Simulation summary

Zn4InGaO7 (space group No. 194), biaxial ε∥ = +1.2%, (0001) plane by GGA-PBEsol (remark: doubtful) => static dielectric constant ε0 11.5